Simulation summary

crystal, space group, method, bulk modulus [GPa]
HfSeS, No. 156, r²SCAN+rVV10, 29.0